compound & symmetry & case & theory & remark & result \\
\hline
Co7In & Fm-3m & at 5 GPa & PBEsol+DMFT & - & largest lasting moment of a d shell in the paramagnet 0.751 μB; largest instantaneous moment of a d shell 1.645 μB; mass enhancement of the quasiparticles 2.145 \\
TlAuCdS2 & P2/c & lattice parameters set to TlAgCdS2 values & GGA-PBEsol & - & mean distance to the nearest neighbour 2.531 Å; mean distance from the Au site to its 2 nearest neighbours 2.307 Å \\
K3Na2AuO2Te & P-4m2 & - & r2SCAN+D4 & - & mean electron effective mass 1.02 electron masses \\
TlVF6 & R-3 & on the lattice of TlCrF6 & GGA-PBEsol & - & elastic constant C33 67.77 GPa; elastic constant C44 11.52 GPa; Poisson's ratio (Hill average) 0.356; longitudinal speed of sound in a polycrystal 3.268 km/s; transverse speed of sound in a polycrystal 1.546 km/s; elastic Debye temperature 217.1 K \\
K5AuP2 & R-3m & - & GGA-PBEsol & - & shear modulus (Hill average) 9.13 GPa; Young's modulus (Hill average) 24.05 GPa; elastic constant C11 38.60 GPa; elastic constant C12 19.05 GPa; elastic constant C13 6.62 GPa \\
C18H12N2S2 & P-1 & at 2 GPa & HSEsol & - & computed band gap 0.67 eV \\
CoPtSi & P4/nmm & uniaxially strained by -1.5% along [001] & r²SCAN & - & mean transverse strain 0.600 % \\
Cs2MgI4 & P2_1/m & - & r²SCAN & - & lowest optical phonon at the zone centre (negative if imaginary) 13.36 cm⁻¹ \\
SnMoSe4 & Cm & - & PBEsol+DMFT & - & largest lasting moment of a d shell in the paramagnet 0.169 μB; largest instantaneous moment of a d shell 1.803 μB; mass enhancement of the quasiparticles 1.089 \\
V2SSe3 & Pmm2 & on the lattice of Mo2SSe3 & HSE06+D3(BJ) & doubtful & computed band gap 0.42 eV \\
Ba2PrRuO6 & P4/mmm & - & MACE-MPA-0 (machine-learned potential) & - & shear modulus (Hill average) 58.48 GPa; Young's modulus (Hill average) 150.0 GPa; elastic constant C11 201.7 GPa; elastic constant C12 104.3 GPa; elastic constant C13 59.11 GPa; elastic constant C33 192.2 GPa \\
Mg2ZnBN3 & P63/mmc & -2.25% biaxial strain in the (0001) plane & GGA-PBEsol & - & hole mass (harmonic mean over directions) 0.436 m_e; energy relative to the unstrained cell 10.63 meV/atom; mean in-plane stress, positive in tension -6.426 GPa \\
Rb2CoF4 & I4/mmm & uniaxially strained by -1% along [110] & HSE & - & net magnetic moment 0.43 μB per atom \\
RuCoAg2Al6 & P3m1 & - & r²SCAN & - & bulk modulus 128 GPa \\
Mg3CdPbO6 & R3m & - & PET-OMat-S (machine-learned potential) & - & shear modulus (Hill average) 26.71 GPa; Young's modulus (Hill average) 72.31 GPa; elastic constant C11 115.7 GPa; elastic constant C12 65.42 GPa; elastic constant C13 58.60 GPa; elastic constant C33 147.0 GPa \\
Mn3FeCo2Ni6 & Pmm2 & - & GGA-PBEsol & - & volume 10.7 Å³ per atom \\
ScAgCu2F8 & I-4 & under biaxial strain of +2.4% in the (001) plane & GGA-PBEsol & - & volume 12.3 Å³ per atom \\
Mo7Ni & P2/m & - & MACE-MPA-0 (machine-learned potential) & - & shear modulus (Hill average) 91.20 GPa; Young's modulus (Hill average) 246.5 GPa; Poisson's ratio (Hill average) 0.352; longitudinal speed of sound in a polycrystal 6.308 km/s; transverse speed of sound in a polycrystal 3.018 km/s; elastic Debye temperature 408.4 K \\
BaAl2GeO6 & R-3 & - & r²SCAN & - & density 4.551 g/cm³; mean distance to the nearest neighbour 1.961 Å; lattice constant a 4.914 Å; lattice constant c 18.84 Å; mean distance from the Al site to its 3 nearest neighbours 1.876 Å \\
Pb2SSe & - & sheet, +1.6% biaxial strain in its plane & GGA-PBEsol & - & computed smallest direct gap 1.332 eV \\
RbKNaSb & P6_3mc & - & PET-MAD-S 1.6+D3(BJ) (machine-learned potential) & - & elastic Debye temperature 179.4 K \\
PbCo2F6 & P-31m & - & r2SCAN+SOC & - & net magnetic moment 0.67 μB per atom \\
Ac2HfN2S2 & I4/mmm & - & HSE & - & volume 19.9 Å³ per atom \\
ordered Zr0.5Ti0.5NiGe & Pmn2_1 & - & r²SCAN & - & density 7.579 g/cm³; mean distance to the nearest neighbour 2.479 Å; lattice constant a 3.806 Å; lattice constant b 6.405 Å; lattice constant c 7.221 Å; mean distance from the Ti site to its 16 nearest neighbours 2.992 Å \\